Simulation summary

Within r2SCAN+D3(BJ), a neutral S vacancy (site 2 of 3) in Hf3Sn2S3Se7 in P3m1 (45-atom cell) is found to have a mean outward relaxation of the nearest neighbours around the defect of 0.349 Å and a maximum host-atom displacement of 0.368 Å. Within PBEsol, Ag2SiSTe2 in Cmc21 is found to have a hole conductivity effective mass (directional harmonic mean) of 0.534 m₀ and a median optical excitation energy of 3.215 eV. A Ga dopant on a Ge site in rhombohedral ordered Ge$_{1.5}$Si$_{1.5}$N$_4$ in R3, rhombohedral (substitution level 1/6) was studied in r2SCAN, where its ΔE$_{sub}$ equals 0.8 eV. Within HSE06, a neutral Zn vacancy in BaRh2Zn in R3m (32-atom cell) is found to have a near-Fermi-level density of states (DOS, window half-width ≈ 0.4 eV) of 0.611 states/eV per atom. Within HISS, the orthorhombic strontium tungsten oxide (010) surface in Cmc2$_1$, orthorhombic (d$_{slab}$ = 14.5 Å) is found to have a theoretical smallest valence-to-conduction band gap at the same k-point of 4.652 eV. When undoped MgTiO3 (geikielite, R-3) is measured, the band gap is 3.7 eV. Te substituting for Mg in LiNbO3-type MgTiO3 in R3c (1 in 8) was studied in r2SCAN+rVV10, where its theoretical widest band gap in the vicinity of the Fermi level equals 2.309 eV and its theoretical occupied-unoccupied gap equals 0.000 eV. Within PBEsol, the (100) facet of tetragonal yttrium scandium indium nitride (YScInN$_3$) in P4/nmm, tetragonal (d$_{slab}$ = 6.6 Å) is found to have an E$_{vac}$ − E$_{CBM}$ of 3.3 eV. Within PBEsol, hexagonal intermetallic Ti$_3$Co$_2$Cu$_3$ in P$\bar{6}$2m, hexagonal is found to have a lowest ω$_{opt}$(Γ) (< 0 if imaginary) of 114.1 cm^-1. rhombohedral lanthanum cobalt silicide (La$_2$CoSi) in R3m, rhombohedral was studied in SevenNet-l3i5 (machine-learned potential) (remark: doubtful: it relaxed to a cell whose proportions differ from the given one's by over 8%), where its average volume per atom equals 26 A^3/atom. Within r2SCAN, a neutral Nb-site vacancy (site 4 of 5) in tetragonal intermetallic Nb$_{14}$WZn in P4/mmm, tetragonal (32-atom host supercell) is found to have a near-Fermi-level density of states (DOS, window half-width ≈ 0.4 eV) of 1.064 states/eV per atom. the trigonal ordered Mg$_{0.5}$Cd$_{0.5}$S$_{0.5}$Se$_{0.5}$ (11$\bar{2}$0) surface in P3m1, trigonal (d$_{slab}$ = 4.2 Å) was studied in r2SCAN, where its E$_{vac}$ − E$_{CBM}$ equals 3.4 eV. Within r2SCAN, an Al dopant on an As site in trigonal BaSbAs in P3m1, trigonal (substitution level 1/9) (remark: doubtful: the cells may differ in a second way, such as a distortion that only some of them made, so their differences needn't come from the stated change) is found to have a near-Fermi-level density of states (DOS, window half-width ≈ 0.4 eV) of 0.402 states/eV per atom.